DFT results

Compound; System; Functional; Remark; gas-phase electronic energy term in the Gibbs free energy barrier ΔG‡ at 25 °C [kJ mol⁻¹]; Implicit-solvent correction to the activation free energy at 25 °C [kJ mol⁻¹]; Zero-point vibrational energy (ZPVE) contribution to the Gibbs energy of activation at 25 °C [kJ mol⁻¹]; Thermal enthalpy contribution to ΔG‡ at 25 °C [kJ mol⁻¹]
aqueous cleavage of the Sn-O bond of Sn(OH)3-OZn(OH)(H2O)2 (a cluster model of an oxide of In, Ga, Zn or Sn, such as IGZO or ITO) by H2O2 (keeping its O-O bond); 3 additional explicit water molecules, 1 M etchant, pathway in which the metal first binds the incoming group; ωB97M-V/SMD//B3LYP-D4; "this method missed its lab check; the metal has fewer neighbors than in many solids, so may react far more easily than its film; the metal may hold too few waters; ωB97M-V's barriers on metals are below measured ones; forms with a further bridge, which can be much lower, were left out"; -11.0; 60.2; 0.1; -1.8